Calculated properties

1. H_i in a-Al-Sn-Zn-O (Al:Sn:Zn = 1:2:4): hybrid DFT (HSE06) (remark: a learned potential made the glass; not checked against measurements; the RPA puts such levels lower in energy; some of its traps are shallow in r2SCAN, and may ionise in a larger cell) σ[ε(+1/-1)], site-to-site 0.23 eV, spread (1σ) of the +1/-1 defect transition level over sites, once any downhill hop has occurred in each charge state 0.28 eV
2. H_i in a-In-Al-O (In:Al = 2:1): DFT (r2SCAN) (remark: a learned potential made the glass; not checked against measurements; the RPA puts such levels lower in energy) intersite standard deviation of the (+1/-1) level position (hydride centres only in the -1 state) 0.17 eV
3. H at an interstitial site in low-density amorphous InGaZnO4, ρ = 5.24 g cm⁻³: DFT (r2SCAN) (remark: a learned potential made the glass; not checked against measurements; the RPA puts such levels lower in energy; some of its traps are shallow in r2SCAN, and may ionise in a larger cell) σ[ε(+1/-1)], site-to-site 0.19 eV, spread (1σ) of the +1/-1 defect transition level over sites, once any downhill hop has occurred in each charge state 0.18 eV
4. H_O in a-InLaO (In:La = 5:1): HISS (remark: a learned potential made the glass; not checked against measurements; some of its traps are shallow in r2SCAN, and may ionise in a larger cell) σ[ε(+1/-1)], site-to-site 0.43 eV, spread (1σ) of the +1/-1 defect transition level over sites, once any downhill hop has occurred in each charge state 0.33 eV
5. interstitial H in amorphous In-Si-Zn oxide (In:Si:Zn = 3:1:2): DD-PBE0 (remark: a learned potential made the glass; not checked against measurements; some of its traps are shallow in r2SCAN, and may ionise in a larger cell) σ[ε(+1/-1)], site-to-site 0.26 eV, spread (1σ) of the +1/-1 defect transition level over sites, once any downhill hop has occurred in each charge state 0.25 eV
6. F on O's site in amorphous In-Zn oxide (In:Zn = 1:3): HSE06 (relaxed in HSE06) (remark: a learned potential made the glass; not checked against measurements; some sites trap no further electrons; some of its traps are shallow in r2SCAN, and may ionise in a larger cell) σ[ε(+1/-1)], site-to-site 0.38 eV
7. H_O in a-InSiO (In:Si = 14:1): HSE06 (relaxed in HSE06) (remark: a learned potential made the glass; not checked against measurements; the RPA puts such levels lower in energy; some of its traps are shallow in r2SCAN, and may ionise in a larger cell; leaves out sites that trap nothing; at some sites another trap is over 1 eV lower) σ[ε(+1/-1)], site-to-site 0.39 eV, spread (1σ) of the +1/-1 defect transition level over sites, once any downhill hop has occurred in each charge state 0.44 eV
8. interstitial H in amorphous Sn-Zn oxide (Sn:Zn = 2:1): hybrid DFT (HSE06) (remark: a learned potential made the glass; not checked against measurements; the RPA puts such levels lower in energy; some of its traps are shallow in r2SCAN, and may ionise in a larger cell) σ[ε(+1/-1)], site-to-site 0.36 eV, spread (1σ) of the +1/-1 defect transition level over sites, once any downhill hop has occurred in each charge state 0.31 eV